First-principles data

Calculations on orthorhombic C4FeTm2 (Ibam) with DFT-r2SCAN yield a ΔHf of -0.4 eV per atom.

With DFT-HSE06, we obtain for rhombohedral NaNpSSe (R3m) a calculated band gap of 1.5 eV.

With DFT-r2SCAN, we obtain for tetragonal BaNO2Pu (P4/mmm) an E_above_hull of 51 meV per atom, an energy of cohesion of 5.68 eV per atom, a ρ_calc of 8.68 g/cc and a DFT+SOC formation energy of -2.574 eV per atom.

Calculations on orthorhombic Cu6Mg6Sr (Immm) with DFT-r2SCAN yield a N(EF) of 0.42 per eV per atom.

Calculations on triclinic NbRb2S3 (P-1) with r2SCAN+SOC yield a spin-splitting energy ΔE (VB) of 0.00 meV, an α (VB spin splitting) of 0.00 eV Å, a conduction-electron spin splitting of 0.00 meV and a spin-splitting coefficient α for conduction electrons of 0.00 eV Å.

Calculations on tetragonal Cu3Ga4PtSr2 (P-4m2) with DFT-r2SCAN yield a Sr 4d partial density of states at the Fermi level per eV per Sr atom of 0.47, a Pt 5d partial density of states at the Fermi level per eV per Pt atom of 0.33, a Cu 3d partial density of states at the Fermi level per eV per Cu atom of 0.11, a Ga 4s partial density of states at the Fermi level per eV per Ga atom of 0.049 and a Ga 4p partial density of states at the Fermi level per eV per Ga atom of 0.55.

With DFT-r2SCAN, we obtain for tetragonal Ni7P2Zn (I4/mmm) a bulk elastic modulus of 199 GPa.

With DFT-r2SCAN, we obtain for Sc2NbCo5B2 (P4/mbm) a plasma frequency ωp of 2.65 eV, a vF,rms of 3.06 ×10⁵ m/s, a product of electrical resistivity ρ and carrier mean free path λ of 24.6 ×10⁻¹⁶ Ω m², a smallest intraband plasma frequency of 1.92 eV, a max. plasma freq. of 3.71 eV and a ρλ along the most favorable axis of 15.1 ×10⁻¹⁶ Ω m².

With r2SCAN+SOC, we obtain for orthorhombic AgF8KY2 (Pmmm) a spin-splitting energy ΔE (VB) of 0.00 meV, an α (VB spin splitting) of 0.00 eV Å, a conduction-electron spin splitting of 0.00 meV and a spin-splitting coefficient α for conduction electrons of 0.00 eV Å.

Calculations on monoclinic B4Ho2NiO10 (P21/c) with r2SCAN+U shifted to the HSE06 gap (remark: 4f levels left out) yield an optical absorption edge at 1 μm⁻¹ (direct transitions only) of 5.72 eV, a calculated optical absorption onset relative to Eg of 0.46 eV, an optical absorption edge at 10 μm⁻¹ (direct transitions only) of 6.22 eV, a direct-transition absorption coefficient α(589 nm) of 0.00 per μm and an ideal solar cell efficiency for a 0.5 μm thick absorber with direct absorption only of 0.0 %.

With DFT-HSE06, we obtain for monoclinic S6Sb2ScTl3 (C2/m) a calculated Eg^dir of 1.24 eV, a calculated energy gap including spin-orbit interaction of 1.06 eV and a calculated lowest direct energy gap with spin–orbit effects of 1.09 eV.

Calculations on orthorhombic CuInSTe (I212121) with r2SCAN+rVV10 shifted to the HSE06 gap yield a refractive index extrapolated to infinite wavelength of 3.10, an electronic contribution to the dielectric constant of 9.63, a 589 nm refractive index of 3.49, a Δn(λ → ∞) of 0.099, a birefringence at a wavelength of 589 nm of 0.245 and an optical absorption edge at 1 μm⁻¹ (direct transitions only) of 0.86 eV.

With DFT-r2SCAN, we obtain for tetragonal Ni12Sc3V (P4/mmm) (remark: metallic, and in good metals electrons carry most of the heat) a Pugh ratio (K/G) of 2.03, a longitudinal acoustic velocity of 6.17 km/s, a transverse elastic wave velocity vt of 3.36 km/s, an average elastic wave velocity vm of 3.75 km/s, a Debye temperature TD of 488 K and a κ_min of 1.4 W/m-K.

With DFT-r2SCAN, we obtain for Nb6VMo (I4/mmm) a m(V) of 1.41 Bohr magnetons.

Calculations on rhombohedral CoCu2RhSc4 (R-3m) with DFT-r2SCAN yield an average Bader volume of Sc of 11.0 Å3, an average Bader volume of Co of 21.8 Å3, an average Bader volume of Rh of 26.2 Å3 and an average Bader volume of Cu of 20.1 Å3.

With DFT-r2SCAN, we obtain for cubic AgLi2Sn (Fm-3m) a density of states at the Fermi energy including spin-orbit interaction of 0.28 per eV per atom.

Calculations on KMnAs (P4/nmm) with r2SCAN+rVV10 yield a bulk elastic modulus of 33 GPa.

Calculations on orthorhombic Ag2La3Rh (Cmmm) with DFT-r2SCAN yield a real dielectric function ε1(633 nm) of 2.3 and an imaginary relative permittivity (2nk) at 633 nm of 16.

Calculations on tetragonal Rb4Te4V (P42/nmc) with r2SCAN+rVV10 yield a spin splitting between the valence band edges of 0.64 eV and an onset of opposite-spin states above the bottom of the conduction band of 1.00 eV.

Calculations on CuGe2Te4 (P-42m) with r2SCAN+rVV10 yield a real dielectric function ε1(633 nm) of 10 and an imaginary relative permittivity (2nk) at 633 nm of 14.

With DFT-r2SCAN, we obtain for Ca4Ni2Ga3 (C2/m) a nickel electric field gradient (Vzz) of -1.72 ×10²¹ V/m², an EFG asymmetry (Ni) of 0.97, an absolute value of the nuclear quadrupole coupling constant of nickel of 6.72 MHz and a highest pure quadrupole resonance frequency of nickel of 3.85 MHz.

Calculations on orthorhombic ordered Ga0.2Al0.8Sb (Imm2) with r2SCAN+rVV10 yield a b-axis hole effective mass of 0.32 m0, a hole effective mass along c of 0.37 m0 and an effective hole mass parallel to a of 0.41 m0.

Calculations on Sc6Zn5Ge (Cmmm) with DFT-r2SCAN yield a ρλ product along the least favorable axis of 22.5 ×10⁻¹⁶ Ω m².

With r2SCAN+rVV10 shifted to the HSE06 gap, we obtain for monoclinic Cl6CuIRb (C2) a refractive index extrapolated to infinite wavelength of 1.92, an electronic contribution to the dielectric constant of 3.67, a 589 nm refractive index of 2.01, a Δn(λ → ∞) of 0.519, a birefringence at a wavelength of 589 nm of 0.621 and an Abbe number (νd) of 12.

Calculations on tetragonal AgCu2PS4 (I-42m) with DFT-r2SCAN yield a hole effective mass in the ab plane of 1.1 m0 and a hole effective mass along c of 0.94 m0.

With r2SCAN+rVV10, we obtain for orthorhombic C2H8N2O3 (Pna21) a mean Bader charge on carbon atoms of 0.27 e, a mean Bader charge on hydrogen atoms of 0.18 e, a mean Bader charge on oxygen atoms of -0.58 e and a mean Bader charge on nitrogen atoms of -0.12 e.

Calculations on tetragonal Cu5Sc4Ti (P4/mmm) with DFT-r2SCAN yield a shortest Ti–Cu distance of 2.67 Å and a shortest Sc–Cu distance of 2.79 Å.

Calculations on SrNiPtGa2 (P4/nmm) with DFT-r2SCAN yield a calculated band gap of 0.0 eV.

With r2SCAN+rVV10, we obtain for monoclinic I5Rb2Sn (Cm) a Sn 5s partial density of states at the Fermi level per eV per Sn atom of 0.44, a Sn 5p partial density of states at the Fermi level per eV per Sn atom of 0.045 and an I 5p partial density of states at the Fermi level per eV per I atom of 0.24.

Calculations on rhombohedral Ag2GeO6Te (R3) with DFT-r2SCAN yield an average Bader volume of Ag of 18.1 Å3, an average Bader volume of Ge of 6.2 Å3, an average Bader volume of Te of 8.8 Å3 and an average Bader volume of O of 12.9 Å3.

Calculations on trigonal Mg2Sb2Sr (P-3m1) with r2SCAN+rVV10 yield an energy separation between the two highest valence bands of 0.00 eV.

With DFT-r2SCAN, we obtain for monoclinic AgO6TiW (C2/c) an average Bader volume of Ag of 15.4 Å3, an average Bader volume of Ti of 6.8 Å3, an average Bader volume of W of 8.7 Å3 and an average Bader volume of O of 12.9 Å3.